DFT results

According to r2SCAN, Ga substituting for Zn (6-fold site) in CaZn2 (space group P63/mmc) (1 in 24) has a density of states within about 0.4 eV of the Fermi level of 0.405 states/eV per atom.
According to r2SCAN, a neutral Zn-on-Cu antisite (Zn$_{\mathrm{Cu}}$) (5-fold site) in monoclinic Zn$_{7}$Cu$_{4}$La$_{3}$ (space group C2/m, #12) (supercell of 28 atoms) has a density of states within about 0.4 eV of the Fermi level of 0.507 states/eV per atom.
At the PBEsol level, Zr incorporated on the Sc sublattice (Zr$_{\mathrm{Sc}}$) (4-fold site) in orthorhombic Sc$_{5}$Si$_{2}$Sb (space group Fmmm, #69) (substituted fraction x = 1/20) shows a density of states within about 0.4 eV of the Fermi level of 1.199 states/eV per atom.
According to r2SCAN+SOC, cubic Nb$_{3}$Ti (space group Fm-3m, #225) has a density of states within about 0.4 eV of the Fermi level of 1.596 states/eV per atom.
At the PBEsol level, Hf3Nb3CoSb2 (space group P-62m) shows a density of states within about 0.4 eV of the Fermi level of 0.605 states/eV per atom, a shear modulus (Hill average) of 73.04 GPa, a Young's modulus (Hill average) of 190.0 GPa, an elastic constant C11 of 256.9 GPa, an elastic constant C12 of 119.6 GPa and an elastic constant C13 of 111.5 GPa.
According to HISS, Ag incorporated on the Rh sublattice (Ag$_{\mathrm{Rh}}$) in cubic Laves phase Rh$_{2}$La (substituted fraction x = 1/16) (remark: doubtful: the average over energy may be far from the value at the Fermi level itself, and can even change the other way) has a density of states within about 0.4 eV of the Fermi level of 0.419 states/eV per atom.
According to PBEsol, tetragonal Y$_{2}$LaMg$_{5}$ (space group I4/mmm, #139) has a density of states within about 0.4 eV of the Fermi level of 0.810 states/eV per atom.
According to r2SCAN, Cl incorporated on the O sublattice (Cl$_{\mathrm{O}}$) (2-fold site) in orthorhombic Rh$_{2}$HgPdO$_{6}$ (space group Cmmm, #65) (substituted fraction x = 1/18) has a density of states within about 0.4 eV of the Fermi level of 0.603 states/eV per atom.